Computed values

| formula | space group | system | method | result |
|---|---|---|---|---|
| monoclinic ordered Hf₀.₅Ti₀.₅O₂ | P2/c | -0.8% biaxial strain in the (001) plane | PBE | maximum first-shell Hf–neighbour separation r_max 2.203 angstrom; lattice strain perpendicular to the (001) planes 0.598 % |
| monoclinic Hf1 N2 Ti2 Zr1 | P2₁ | -2.4% biaxial strain in the (010) plane | PBE | maximum first-shell Hf–neighbour separation r_max 2.238 angstrom; lattice strain perpendicular to the (010) planes 3.224 % |